DFT results

At the PBEsol level, the ledge along [001] on the (110)-oriented surface of molybdenum in No. 229 (unreconstructed, one layer high, from the vicinal (750) surface with terraces 13.3 Å wide, for the Mo atom with 11 neighbours within 3.25 Å) shows an atomic shift from the bulk-truncated position perpendicular to the vicinal plane (positive toward the vacuum) of -0.01 Å, an average change from bulk in the lengths of bonds to neighboring atoms of -0.3 % and an ε$_d$ − E$_F$ (occupied states only) of -2.29 eV.
At the PBEsol ΔSCF on r2SCAN+rVV10 geometries level, a C atom (in C8H20HfO4; bonded to 2 H, O and C; C-O 1.41 Å, C-C 1.52 Å; one of 3 alike) of reacted Hf(OEt)4 (split into C6H15HfO3 (on O) and C2H5O (on Si)) on OH-terminated amorphous SiO$_2$ (4.1 OH nm⁻²) (coverage 0.34 per nm²) (remark: its lab check passed, but had no case like this; one small patch, and a learned potential made the glass; the surface is metastable, as it has a lower form; other products may be lower) shows a BE(C 1s) relative to E$_{vac}$ of the surface prior to adsorption (single-line experimental calibration) of 291.36 eV.
At the r2SCAN level, interstitial oxygen in amorphous indium zinc oxide (In:Zn = 1:2) (at a site where it rests at charge 0 as a peroxide ion, with O bonded to Zn at 1.94 Å, In at 2.29 Å, In at 2.55 Å, and O bonded to Zn at 1.99 Å, In at 2.18 Å) (remark: a learned potential made the glass; not checked against measurements, and a related check on crystals missed; one site in one model) shows a (2-/0) CTL above the VBM of 0.15 eV.
At the r2SCAN level, P-substituted 4H-SiC (P63mc, dopant concentration 7.6×10²⁰ cm⁻³, 1.56% of C positions) (periodic array of neutral dopants, site beside 4 Si (hexagonal), at the undoped r2SCAN lattice, site symmetry 3m, no spin-orbit coupling) (remark: not checked against measurements; another form is close in energy, and other methods may prefer it) shows a v$_{doped}$/v$_{undoped}$ (band velocity at the Fermi surface, supercell folding corrected) of 1, an unfolded spectral weight at the Fermi level of 98 %, a contribution of phosphorus orbitals to the band on the Fermi surface (FS) of 2.2 % and a contribution of the replaced host atom to the band at the Fermi surface before doping of 0.3 %.
At the r2SCAN level, the non-dissociated screw dislocation in zinc monoselenide in No. 216 (Burgers vector 1/2⟨110⟩, line along ⟨110⟩, core structure: shuffle set, in the middle of a six-membered ring, dipole array with cores 20 Å apart) (remark: the same calculation in HSE06 missed its lab check) shows a highest occupied electronic state referenced to the bulk valence band edge (bulk E$_g$ = 1.88 eV) of 0.13 eV and a lowest unoccupied level relative to the bulk VBM (bulk band gap 1.88 eV) of 1.72 eV.
At the r2SCAN on r2SCAN+rVV10 geometries level, one H2 molecule in vitreous Nb$_2$O$_5$ (at one cell's bottleneck, in a ring of 5 Nb and 5 O atoms, centred 1.75 Å from the nearest atom of the undisturbed glass, closest contact H to O 2.12 Å) (remark: not checked against measurements; a learned potential made the glass) shows an activation energy for permeation, from the gas phase to the top of the easiest path through the glass of 1.11 eV and an overall diffusion barrier along the optimal minimum-energy path (MEP) through the glass, referenced to the lowest-energy site of 1.12 eV.
According to DD-PBE0 on HSE06 geometries, B replacing Si next to O replacing C in 4H-carborundum (4H polytype, charge 0, spin 1/2, on the hexagonal site of C and the quasi-cubic site of Si, about Cs symmetry, nucleus: Si with 4 C at 1.88 to 1.92 Å, 2.63 Å from the atom with the most spin) (remark: the isotropic part lacks core polarization) has an isotropic ²⁹Si hyperfine parameter A$_{iso}$ of -8.53 MHz and an anisotropic HF interaction constant b for ²⁹Si (defined by A∥ = a + 2b) of -2.33 MHz.
According to B3LYP-D4/C-PCM, the first transition state for Si-N bond cleavage in the silicon nitride cluster model Si(OH)$_3$-N(SiH$_3$)$_2$ by H$_2$SO$_4$ in water (3 further explicit waters, etchant at 1 mol/L, its parts already together, associative path; at this point: Si-O forms and H transfer) has a length of the Si–N bond to the leaving group of 1.864 Å, an imaginary frequency (absolute value) of 81 1/cm, a length of the partially formed Si-O bond of 2.245 Å and an angle between the incoming and leaving groups at the reaction center of 177 degrees.
According to PBEsol on HSE06 geometries, B on Si's site next to interstitial Cr in diamond cubic Si in Fd-3m (charge +1, spin 2, about Cs symmetry, nucleus: Si with 4 Si at 2.35 to 2.45 Å and 1 Cr at 2.50 Å, 2.5 Å from the atom with the most spin) has an atomic spin population (Voronoi partitioning) of 0.118 electrons.
According to r2SCAN+rVV10//rev-vdW-DF2, Ir(cyclo[C(CHCH3)CHCHCHCH])(cod) adsorbed on Al/Ir-terminated IrAl(110) (cod: 1,5-cyclooctadiene) (remark: the same calculation in rev-vdW-DF2 missed its lab check) has an energy of formation from Ir(s), CH$_4$(g) and H$_2$(g) of 15.12 eV.
According to r2SCAN-D4//PBE0-D3(BJ), the gas-phase reaction Ru(CO)4(OH2) → Ru(CO)4 + H2O (remark: this method missed its lab check) has a bond strength as the dissociation enthalpy at T = 298 K of 42.2 kJ mol⁻¹.
According to HSE06, C replacing Si next to a vacancy on the N sublattice in beta-trisilicon tetranitride (charge -2, spin 1/2, on the N site with 3 Si at a mean 1.74 Å, about C1 symmetry, nucleus: Si with 4 N at 1.72 to 1.77 Å, 3.05 Å from the atom with the most spin) (remark: the isotropic part lacks core polarization) has a smallest-magnitude principal value of the ²⁹Si hyperfine tensor of -21.5 MHz, an intermediate-magnitude principal value of the ²⁹Si hyperfine tensor of -21.8 MHz and a ²⁹Si HF tensor principal value A$_{ii}$ (largest in magnitude) of -29.5 MHz.
At the r2SCAN+rVV10 level, beryllium- and zirconium-codoped wurtzite GaN, with 16.7% and 16.7% of cation sites occupied, respectively (stress-free, one quasi-random Ga32Be8Zr8N48 cell) (remark: not checked against measurements) shows a piezoelectrically stiffened longitudinal sound velocity along the c axis of 7.41 km/s.
At the r2SCAN+rVV10 level, Ga,V-codoped polar orthorhombic Hf$_{0.5}$Zr$_{0.5}$O$_2$ (Pca2₁) with 9.38% Ga and 9.38% V on the cation sites (stress-free, one quasi-random Hf13Zr13Ga3V3O64 cell) shows an average Born effective charge of Ga of 3.50 e, an average Born effective charge of Hf of 5.34 e, an average Born effective charge of Zr of 5.37 e, an average Born effective charge of V of 5.49 e and an average Born effective charge of O of -2.60 e.
At the rev-vdW-DF2 level, gaseous Zn(C8H11N2)(tBu) (C8H11N2 has SMILES CC(C)N=Cc1ccc[n-]1) (from the crystal with space group P21/c, 4 formula units per primitive cell) shows a permanent electric dipole moment (μ) of 2.70 D, an average Zn–N bond length of 2.028 Å and an average Zn–C bond length of 1.978 Å.
According to r2SCAN with HSE06 band edges, the Pd interstitial in cubic diindium trioxide (remark: a lower state may be missing; an unsure finite-size correction) has a 0–0 transition energy for electron capture starting from charge state +3 of 1.61 eV, a relaxation energy for electron capture in charge state +3 of 1.08 eV, an average phonon energy ⟨ħω⟩ for electron trapping at a defect of charge +3 of 56 meV, a lower bound on the electron–phonon coupling strength (Huang–Rhys S) for electron capture at defect charge +3 of 19.2 and a classical electron capture barrier for charge state +3 of 0.06 eV.
According to a mean-field microkinetic model on optB88-vdW//rev-vdW-DF2 (worse than guessing on published processes), the CpRh(η4-C4H6)/H$_2$O thermal ALD process for Rh on Rh(211) (doses: 10 Pa for 2 s then 100 Pa for 10 s, with 5 s purges) (remark: this model missed its lab check; every site acts as a step edge in the model; the precursor already loosens a ligand as it lands; the model has no sink for the precursor's carbon, so any that stays limits growth; no sign that the precursor is stable) has an upper bound of the ALD temperature window, 50–400 °C scan of 400 °C.
At the rev-vdW-DF2 level, a 3-layer stack of WS2 in AbA BcB CbC stacking (sites lettered from the bottom, anions in capitals) (remark: not checked against measurements) shows a ΔV (electrostatic potential averaged over atomic sites, layer 2 − layer 1, counted from the bottom) of -52.5 mV and a ΔV (electrostatic potential averaged over atomic sites, layer 3 − layer 2, counted from the bottom) of -8.7 mV.
According to transition-state theory on r2SCAN+rVV10 (no better than guessing on published processes), the initial uptake of RuO4 after the inhibitor ethanethiol (100 Pa; a full layer wherever it stays) on bare Cu(111) vs. methylated a-SiO$_2$ as a SiOCH model (2.8 nm⁻² Si-CH$_3$, 1.4 nm⁻² OH) (precursor at 10 Pa) (remark: this method missed its lab check on sticking probabilities; first steps on ideal surfaces, not a film's selectivity; one patch of a glass that a learned potential made; the limits are for a further step that takes 1 s or no time; the slab may have a lower form; this approach missed its lab check on selectivity) has a lower bound on log10 of the ratio of uptake rates, Cu(111) to SiOCH, at 150 °C of 8.5 and a maximum log10 ratio of uptake rates, Cu(111) over SiOCH, at 150 °C (upper bound) of 13.2.
At the HSE06-D3(BJ)//r2SCAN+rVV10 level, the reaction GeH2* → GeH* + H* (decomposition of an adsorbed fragment; the group's H moves to a surface Ge atom that is two bonds from its site) bridging the two atoms of one dimer (Ge and Ge) on otherwise adsorbate-free Ge(001)-(2×1) (2.56 nm² cell) (remark: r2SCAN+rVV10 missed its lab check on barriers) shows an activation energy of 1.14 eV and an activation energy of the reverse reaction of 1.21 eV.
According to LDA, ZrO$_2$ (polar orthorhombic Pca2₁) doped with Sr on 3.12% of the cation sublattice and charge-balanced by vacancies on 1.56% of O sites (clamped to the polar phase's (001) plane at +2% biaxial strain, in its own lowest orientation, one quasi-random Zr31SrO63 cell) (remark: not checked against measurements) has a ΔE vs. polar Pca21 film of -13.4 meV per formula unit.
At the r2SCAN+rVV10 level, anatase TiO$_2$ with 1 Mg_Ti + 1 Mg_i per 8 f.u. (lowest arrangement found, stress-free, space group P1) (remark: not checked against measurements) shows a calculated band gap of 2.4 eV.
According to ωB97M-V//ωB97X-D3(BJ), gas-phase SiH$_4$ activation by W(CO)$_5$ through oxidative addition to yield WH(SiH$_3$)(CO)$_5$ (remark: this method missed its lab check on transition metals' reaction enthalpies; the bond is only partly broken in the product) has a reaction enthalpy ΔH$_r$ (298 K) of -91.5 kJ mol⁻¹, a molar Gibbs energy change on reaction at 100 °C and a pressure of 1 bar of -44.4 kJ mol⁻¹, a molar Gibbs energy change on reaction at 200 °C and a pressure of 1 bar of -31.3 kJ mol⁻¹, a molar Gibbs energy change on reaction at 300 °C and a pressure of 1 bar of -18.4 kJ mol⁻¹ and a molar Gibbs energy change on reaction at 400 °C and a pressure of 1 bar of -5.6 kJ mol⁻¹.
According to ωB97M-V//ωB97X-D3(BJ), the gas-phase dissociative ionization e⁻ + (SiH2O)3 → H5O3Si3 (SMILES O1[SiH]O[SiH2]O[SiH2]1) + H⁺ + 2 e⁻ (parent molecule: cyclotrisiloxane) (remark: not checked against measurements) has a thermochemical threshold at 0 K of 17.50 eV.